{"compound": "Al₂In₃AsSb₄", "space_group": "Imm2, #44", "system": "neutral Sb-on-In antisite defect (Sb_In) (site 3 of 3), 30-atom simulation cell", "method": "DD-RSH-CAM", "remark": "doubtful", "calculated largest spacing between adjacent energy levels near the Fermi level [eV]": 0.222}
{"compound": "Zn₃CdS₂Se₂", "space_group": "P4̄m2, #115", "system": "neutral interstitial Cd (Cdᵢ), 32-atom simulation cell", "method": "AM05", "calculated largest spacing between adjacent energy levels near the Fermi level [eV]": 0.567, "calculated HOMO-LUMO gap [eV]": 0.469}
{"compound": "AgMgKSe₂", "space_group": "C2/m, #12", "method": "HSE06", "calculated largest spacing between adjacent energy levels near the Fermi level [eV]": 2.689, "calculated HOMO-LUMO gap [eV]": 2.689}
{"compound": "MnTi₂F₉", "space_group": "P3̄m1, #164", "system": "Cl substituting for F (Cl_F) (next to 1 Mn and 1 Ti), 1-in-27 replacement", "method": "r2SCANh", "calculated largest spacing between adjacent energy levels near the Fermi level [eV]": 1.630, "calculated HOMO-LUMO gap [eV]": 0.489, "net spin magnetic moment per cell [Bohr magnetons]": 18, "maximum spin magnetic moment on a single atom [Bohr magnetons]": 4.434}
{"compound": "TiBi₂O₅", "space_group": "Cmc2₁, #36", "method": "GAM", "calculated largest spacing between adjacent energy levels near the Fermi level [eV]": 2.768, "calculated HOMO-LUMO gap [eV]": 2.768}
{"compound": "SnHgS2", "space_group": "P3m1", "system": "Bi substituting for S (site 1 of 2), 1 in 18", "method": "r2SCAN+rVV10", "calculated largest spacing between adjacent energy levels near the Fermi level [eV]": 0.330, "calculated HOMO-LUMO gap [eV]": 0.000}
{"compound": "pinchite (Hg₅O₄Cl₂)", "method": "PBE0-1/3", "calculated largest spacing between adjacent energy levels near the Fermi level [eV]": 2.805, "calculated HOMO-LUMO gap [eV]": 2.805}
{"compound": "Al₃Ga₄ScN₈", "space_group": "Cm, #8", "system": "neutral Ga-on-Al antisite defect (Ga_Al) (site 2 of 3), 32-atom simulation cell", "method": "HSE06", "calculated largest spacing between adjacent energy levels near the Fermi level [eV]": 3.920, "calculated HOMO-LUMO gap [eV]": 3.920}